Calculated properties

rev-vdW-DF2 predicts that Ti(CH3)2* + H* -> Ti(CH3)* + CH4* on Si/Ti-terminated C54 TiSi2 (131) (lattice parameters a < b < c) (remark: this method puts whole depositions too far uphill) has a surface reaction energy ΔE, each adsorbate in its own cell of 0.58 eV.

DD-r2SCAN + one-dimensional multiphonon theory with HSE06 coupling predicts that a vacancy of Sc in cubic Sc2O3 (Ia-3) (on the Sc site with 6 O neighbours at a mean 2.12 Å, net spin 0 μB at charge +1 and 1 μB at charge 0) (remark: the spin is unsure; may be a broken-symmetry spin state; the carrier changes its orbital on the way; from an extrapolated curve; near or past the s-wave limit, so it only shows fast capture; such values missed their lab check badly, and real capture can be far faster) has a direct non-radiative multiphonon capture cross-section for holes at 300 K, defect initially in charge state 0 of 8.3e-15 cm².

r2SCAN+rVV10 predicts that the reaction O-H* + O-Ti(NMe2)3* → (O)2Ti(NMe2)2* + HNMe2 (later ligand exchange; following O-H* + Ti(NMe2)4 → O-Ti(NMe2)3* + HNMe2; the grafted Ti is bonded to one O of the surface) on Si(100)-(2×1) with one Si–OH and one Si–H on every dimer (same-side OH ordering along the row) (simulation cell of area 1.18 nm²) (remark: this method missed its lab check on barriers; may be largely strain; the saddle covers only part of the step) has an activation energy of 0.26 eV, a reverse barrier height measured from the adsorbed product state of 0.76 eV and a largest energy rise from any state to any later state along the reaction coordinate, including product desorption of 0.50 eV.

HSE predicts that interstitial C atom in the vicinity of the SiO2/Si3N4 interface (1.3 Å into the amorphous SiO2 from interface 2, bonded to 1 N + 1 O + 1 Si at charge +2, bonded to 1 O + 2 Si at charge -2) (remark: one site in one model; this method missed its lab check) has a thermodynamic transition level ε(-1/-2) relative to the valence band maximum of amorphous Si3N4 of 3.77 eV, an Ec − E(-1/-2), amorphous Si3N4 of 0.67 eV, a thermodynamic transition level ε(-1/-2) relative to the valence band maximum of amorphous SiO2 of 6.11 eV and an Ec − E(-1/-2), amorphous SiO2 of 1.36 eV.

transition-state theory on HSE06-D3(BJ)//r2SCAN+rVV10 gives the reaction O-H* + O-Al(NMe2)2* → (O)2Al(NMe2)* + HNMe2 (later ligand exchange; following O-H* + Al(NMe2)3 → O-Al(NMe2)2* + HNMe2; the grafted Al is bonded to one O and one OH of the surface) on hydroxylated α-Al2O3(0001), with 15.3 bridging OH per nm² (1.37 nm² cell) (remark: r2SCAN+rVV10 missed its lab check on barriers; the products lie above the transition state) a log₁₀ k from the initial state at 100 °C, with k in s⁻¹ of 8.2, a log₁₀ k from the initial state at 200 °C, with k in s⁻¹ of 9.1, a log₁₀ k from the initial state at 300 °C, with k in s⁻¹ of 9.7 and a log₁₀ k from the initial state at 400 °C, with k in s⁻¹ of 10.1.

HSE gives a Ba–C defect pair (Ba_{Hf}–C_{O}) in monoclinic HfO2 (charge +1, spin 1/2, on the O site with 3 Hf at a mean 2.08 Å, about C1 symmetry, nucleus: Hf with 7 O at 2.01 to 2.25 Å, 3.15 Å from the atom with the most spin) (remark: this charge is never the stable one; the isotropic part lacks core polarization) a hafnium-177 hyperfine interaction tensor eigenvalue closest to zero of 30.9 MHz, a hafnium-177 hyperfine interaction tensor eigenvalue with the middle absolute value of 31.4 MHz and a ¹⁷⁷Hf A-tensor eigenvalue of largest magnitude of 37.7 MHz.

BEEF-vdW on rev-vdW-DF2 geometries predicts that an ordered monolayer of the alkene C20H40 (C-H* + R-CH=CH2 → C-CH2CH2R*, R = octadecyl) on H-capped diamond(111), each top C atom bonded to exactly one H (packing density 5.21 molecules/nm², 2 per supercell) (remark: not checked against measurements) has a SAM formation energy per molecule vs the unfunctionalized surface and gas-phase precursor (negative if exothermic) of -1.11 eV.

PBEsol on HSE06 geometries predicts that a Be–vacancy defect pair (Be_{Ga}–V_{Ga}) in GaN (gallium nitride) (charge -2, spin 1, about C1 symmetry, nucleus: Ga with 4 N at 1.92 to 1.97 Å, 1.92 Å from the atom with the most spin) (remark: the sign means little, as η is near 1) has a CQ(⁶⁹Ga) of -14.9 MHz.

r2SCAN on HSE06 geometries predicts that Sc on Zr's site next to a vacancy of O in monoclinic ZrO2 (P21/c) (charge 0, spin 1/2, on the O site with 3 Zr at a mean 2.09 Å, about C1 symmetry, nucleus: O with 4 Zr at 2.11 to 2.28 Å, 4.97 Å from the atom with the most spin) has a spin density integrated over the atom's Voronoi cell of 0.009 electrons.

r2SCAN+rVV10 gives the ligand transfer F* + BBr3 → Br* + BFBr2, which hands Br to a top Ga atom (originally bonded to 5 F) on GaF3(01-12) at its fivefold site (2.01 nm² cell) a length of the Br–Ga bond formed in the reaction, in the product geometry of 2.75 angstrom.

ωB97M-V/SMD//B3LYP-D4 gives the second transition state in the aqueous cleavage of the Mo-O bond of MoO2(OH)-OMoO2OH (a cluster model of MoO3) by HF (4 further explicit waters, etchant at 1 mol/L, a path on which the metal first binds the new group; at this point: Mo-O breaks and H transfer) a Mo(central)–O(leaving) Wiberg index of 0.11, a charge of the central Mo in Knizia's intrinsic atomic orbital scheme of 1.93 e and an IAO charge on the leaving O of -0.66 e.

r2SCAN molecular dynamics gives the O primary knock-on atom (PKA) in InGaZnO4 (indium gallium zinc oxide) (Ga/Zn-ordered layered cell with b shortest and c longest, coordinated by 2 Ga and 2 Zn, 182-atom cell, 0 K, kick direction [1 -0.3 -0.75], 42° off the closest bond direction, missing the O atom 2.6 Å downrange by 0.3 Å, one MD trajectory at 24.8 eV recoil energy) (remark: may be off, as a trajectory didn't conserve energy well) an In–In distance of closest approach in the simulation cell of 3.04 angstrom, a closest approach between any indium atom and any oxygen atom in the cell of 1.71 angstrom, a closest approach between any indium atom and any zinc atom in the cell of 3.16 angstrom, an O–O distance of closest approach in the simulation cell of 1.15 angstrom, a closest approach between any oxygen atom and any zinc atom in the cell of 1.55 angstrom and a Zn–Zn distance of closest approach in the simulation cell of 2.43 angstrom.

ωB97M-V without VV10//ωB97X-D3(BJ) predicts that gaseous W(CO)5(thf) (name: pentacarbonyl(tetrahydrofuran)tungsten) (remark: not checked against measurements) has an α_iso (static, electronic) of 26.7 Å³.

PBEsol ΔSCF on HSE06 geometries predicts that a Si atom (bonded to 4 O at 1.59 to 1.65 Å; 1.7 Å from the defect's centre; 0.3 Å into the amorphous SiO2 from the interface) at an O vacancy (charge +2; 1.9 Å into the amorphous SiO2 from the interface) in a stack of o-Hf0.5Zr0.5O2(100) on a-SiO2 (remark: atoms' shifts narrowly missed their lab check; one small model of the interface; the alloy is an ordered stand-in; includes a wider rearrangement of the stack; atoms move off their sites; the defect has rebonded away from its first site; the frozen core made Si's shifts 12% too large in test molecules) has a Si 2p chemical shift relative to the same atom in the absence of the defect of -0.35 eV, an initial-state contribution to the Si 2p core-level shift relative to the same atom without the defect of -0.28 eV and a Si 2p chemical shift due to final-state effects, relative to the same atom in the defect-free system of -0.07 eV.

optB86b-vdW on r2SCAN geometries gives Co incorporated on the N sublattice in TaN (tantalum nitride) (P-62m, no. 189) (remark: not checked against measurements; may not be converged with the cell's size) a heat of solution of cobalt (references: bulk Co, N2) of 6.29 eV.

transition-state theory on r2SCAN+rVV10 gives Ni_1 on clean TiC(100) (remark: this method missed its lab check on barriers) a jump rate per path along the easiest diffusion direction at 25 °C of 1e+10 s⁻¹, a jump rate per path along the easiest diffusion direction at 100 °C of 3.4e+10 s⁻¹ and a jump rate per path along the easiest diffusion direction at 250 °C of 1.4e+11 s⁻¹.

PBEsol on HSE06 geometries predicts that a Mg–O defect pair (Mg_{B}–O_{N}) in h-BN (at the measured lattice, charge -1, spin 1/2, about Cs symmetry, nucleus: Mg with 3 N at 1.92 to 2.29 Å and 1 O at 2.01 Å, part of the defect, 2.39 Å from the atom with the most spin) has a ²⁵Mg quadrupolar coupling constant CQ of 15.1 MHz and a spin density integrated over the atom's Voronoi cell of 0.153 electrons.

transition-state theory on r2SCAN+rVV10 gives the reaction Si-C + HBr → Si-Br + H-C of one molecule with one Si-C bond in organosilicate glass (SiCOH) with CH2 as a quarter of its bridges (modelled as Si32C16O48H32) (at one 1.87 Å bond picked for a low product, with the attacked Si bonded to 2 O and 2 C, and the leaving C to 2 H and 2 Si at angles of 103°, 114° and 116° to the bond) (remark: not checked against measurements; the glass is a bond-switching model; other bonds change too; no tunnelling or back reaction) a log10 of the pre-exponential factor in s⁻¹ at 900 °C, including the zero-point contribution of 12.0.

rev-vdW-DF2 predicts that the reaction cyclo[C(CH3)N(CH3)SiHN(CH3)]* → SiHN(C(CH3)(NCH3))(CH3)* on Co(0001) (remark: not checked against measurements) has a surface reaction energy ΔE, each adsorbate in its own cell of -0.01 eV.

CCSD(T)//PBE0-D3(BJ) predicts that the gas-phase reaction IrI3 + H2 → IrHI2 + HI (remark: not checked against measurements; a ground state's spin is unsure; the program warned about an electronic state) has a molar enthalpy of reaction, Δ_rH_m, at 298 K of 25.3 kJ mol⁻¹.

RPBE on rescaled r2SCAN geometries predicts that cleavage along a (111) plane doped with Ti at Co sites in CoSi2 (cobalt silicide) (Fm-3m, no. 225) (fluorite prototype, 2.05 Ti/nm² or 1 per 4 primitive cells in the plane, uncharged cell, cleavage between planes with d = 1.53 Å, Si outermost on both fracture surfaces) (remark: not checked against measurements) has a change in relaxed work of separation per Ti atom (bulk-to-surface segregation energy, negative if embrittling) of -0.95 eV, a relative shift of the relaxed separation work from the pure-crystal value of -11.5 % and an ideal work of separation to form two relaxed surfaces of 2.32 J m⁻².

r²SCAN gives InP (indium phosphide) (P6_3mc, no. 186) (WZ, [10-10] tension, other σij = 0) an ε_trans (⊥ load, ⊥ [-12-10]) at ε_axial = +1% of -0.2 %, an ε_trans (⊥ load, ⊥ [-12-10]) at ε_axial = +2.5% of -0.5 %, an ε_trans (⊥ load, ⊥ [-12-10]) at ε_axial = +5% of -0.9 %, an ε_trans (⊥ load, ⊥ [-12-10]) at ε_axial = +7.5% of -1.5 %, an ε_trans (⊥ load, ⊥ [-12-10]) at ε_axial = +10% of -2.0 % and an ε_trans (⊥ load, ⊥ [-12-10]) at ε_axial = +12.5% of -2.5 %.

HISS predicts that a Si vacancy with added H near the interface of SiO2 on Si0.75Ge0.25(001) strained to Si (0.9 Å into the Si0.75Ge0.25 from interface 1) (remark: one site in one model; the defect moves or rebonds away from this site; includes a wider rearrangement of the stack; the passivant doesn't stay bonded at the defect; not checked against measurements) has a passivation energy ΔE_pass w.r.t. molecular H2 at EF − E_VBM = Eg/2 in Si0.75Ge0.25 (< 0 if exothermic) of -1.00 eV.

PBEsol + Landauer transport predicts that Co substituting for Al at the Σ9 (221)[1-10] symmetric tilt grain boundary in CsCl-type NiAl (4.06 solute atoms per nm²) (remark: the same calculation in r2SCAN missed its lab check on pure metals' clean boundaries; a lower structure may exist; the functionals differ widely on the added resistance; what a magnetic solute adds depends strongly on the functional; may not be converged) has a change in specific resistance relative to the clean grain boundary of 0.070 fΩ m², a specific resistance of 1.13 fΩ m², a mean probability of electron backscattering at the interface of 54.7 % and a Landauer–Büttiker conductance per unit area of 0.4825 ×10¹⁵ S/m².